{"formula": "VIr7", "sg": "P-6m2", "xc": "r²SCAN", "formation energy from the elements [eV atom⁻¹]": -0.23}
{"formula": "TiV3In2C2", "sg": "P3m1", "xc": "SevenNet-0 (machine-learned potential)", "Hill shear modulus [GPa]": 47.61, "Young's modulus (Voigt–Reuss–Hill average) [GPa]": 128.5, "elastic constant C11 [GPa]": 203.6, "elastic constant C12 [GPa]": 111.8, "elastic constant C13 [GPa]": 107.0, "elastic constant C33 [GPa]": 221.1}
{"formula": "Ni2AgSn6", "sg": "C2/m", "xc": "GGA-PBEsol", "density of states within about 0.2 eV of the Fermi energy [states/eV per atom]": 0.428}
{"formula": "LiAgPb2S3", "sg": "Cm", "case": "on the lattice of NaLiPb2S3", "xc": "r²SCAN", "orientationally averaged effective hole mass (harmonic average) [m0]": 0.855, "Hill shear modulus [GPa]": 14.01, "Young's modulus (Voigt–Reuss–Hill average) [GPa]": 34.64, "Hill-averaged Poisson ratio": 0.236, "polycrystalline P-wave velocity [km/s]": 2.671}
{"formula": "TiMo3V2N6", "sg": "P3m1", "xc": "PET-OMat-S (machine-learned potential)", "formation energy from the elements [eV atom⁻¹]": -0.87}
{"formula": "Y2CuZn4Ga3", "sg": "P-4m2", "xc": "r²SCAN", "cell volume per atom [Å3/atom]": 17.6}
{"formula": "PbCdSnS3", "sg": "P3m1", "xc": "PET-OMAD-S (machine-learned potential)", "lowest optical phonon frequency at Γ (imaginary shown as negative) [cm^-1]": 52.66}
{"formula": "Y2Mn3NiSi4", "sg": "P-4m2", "xc": "r²SCAN", "calculated energy gap [eV]": 0.00}
{"formula": "As4Te2S", "sg": "R-3m", "xc": "HSE06+D3(BJ)", "cell volume per atom [Å3/atom]": 22.5}
{"formula": "Ti4MoGeSi2", "sg": "Cmmm", "xc": "r²SCAN", "calculated density [g/cm3]": 5.784, "mean nearest-neighbour (NN) spacing [Å]": 2.709, "lattice constant a [Å]": 5.694, "lattice constant b [Å]": 14.75, "unit-cell edge length c [Å]": 5.692}
{"formula": "Ca4Au2O", "sg": "P21/m", "xc": "r²SCAN", "average distance from the Ca site to the atoms in its nearest-neighbour shell [Å]": 2.194}
{"formula": "Ti3Rh2NiGa2Al", "sg": "Amm2", "xc": "GGA-PBEsol", "calculated energy gap [eV]": 0.00}
{"formula": "Cd4HgS3Te2", "sg": "Cm", "xc": "r²SCAN", "electron effective mass m* [m0]": 0.09}
{"formula": "Pt4NiCd", "sg": "P4/mmm", "xc": "GGA-PBEsol", "density of states within about 0.2 eV of the Fermi energy [states/eV per atom]": 0.925, "Hill shear modulus [GPa]": 78.57, "Young's modulus (Voigt–Reuss–Hill average) [GPa]": 211.8, "elastic constant C11 [GPa]": 357.1, "elastic constant C12 [GPa]": 146.1, "elastic constant C13 [GPa]": 195.7}
{"formula": "Fe5Ni6Ge", "sg": "C2/m", "xc": "HSE12s", "density of states within about 0.4 eV of the Fermi energy [states/eV per atom]": 0.260, "degree of spin polarisation around EF [%]": -17.10, "largest atomic spin magnetic moment [μB]": 3.527}
{"formula": "BaGd2Se3", "sg": "P-3m1", "case": "same cell size and shape as BaLa2Se3", "xc": "GGA-PBEsol", "vt (polycrystal) [km/s]": 2.130, "elastic Debye temperature θD [K]": 227.0}